Simulation summary

Crystal  System  Functional  Remark  ΔBE(C 1s) vs. C bonded to 2 F and C in C<sub>4</sub>F<sub>6</sub>(g) [eV]
bare m-HfO<sub>2</sub>(-111) surface  C atom (bonded to 2 F and C, and to O of the surface) of intact adsorbed hexafluorobutadiene, coverage 0.76 × 10¹⁴ cm⁻²  PBEsol ΔSCF on r2SCAN+rVV10 geometries  not checked against measurements; at best metastable, as a reacted form is lower  0.26